DFT results

According to BEEF-vdW on rev-vdW-DF2 geometries, an ordered monolayer of the sulfonic acid C4H10O3S (R-SO3H → RSO3* + ½ H2, R = butyl) on bare Ir(111) (5.24 molecules per nm², 1 per cell) (remark: not checked against measurements; a thicker slab probably binds a little more strongly) has a reaction energy per molecule (from the uncoated surface and the gas, negative if favourable) of -0.43 eV. At the DFT-r2SCAN level, a Ga atom (bonded to 5 O; to 4 O without the defect; 2.42 Å from the defect) at interstitial H (charge +1; as a hydroxyl; nearest metals Ga at 2.4 Å, In at 2.6 Å, Ga at 3.1 Å, Ga at 3.2 Å and In at 3.2 Å) in amorphous In-Ga oxide (In:Ga = 1:2) (remark: not checked against measurements; a learned potential made the glass; includes a lasting rearrangement of the glass; without the cell's charged background, about 0.2 eV higher per unit of positive charge; with the core hole its sign may differ) shows an initial-state Ga 1s binding-energy shift (relative to its element's mean in the defect-free film) of 0.08 eV and an initial-state Ga 1s binding-energy shift (relative to the same atom without the defect) of 0.14 eV.